Calculated properties

r²SCAN+D3 gives OsC3O3I3 [No. 2] (species: CO, start: crystal) a first-step weight loss due to CO release of 12.8 %.